## Tl4BiCl7 (C2/m, #12)
r2SCAN+rVV10 results
closest Bi–Cl contact distance: 2.68 Å
closest Tl–Cl contact distance: 2.79 Å